Q: What does EAM (force field) give for monoclinic CoPt3Cu3Ni (C2) (remark: doubtful: the cell and its end members may not have kept one structure)?
A: The mixing energy relative to CoPt3Ni4 and CoPt3Cu4 in the Imm2 structure is -0.517 meV per atom.